Simulation summary

C2H2 adsorbate on a substrate-free MoS2 monolayer, not dissociated, surface concentration 0.72E14 cm-2 by r²SCAN+rVV10 => d_min(C_ads···S_surf), nonbonded 3.55 Å, maximum adsorption-induced C–C bond length change 0.001 Å, largest C-H bond length change, adsorbed minus free molecule 0.001 Å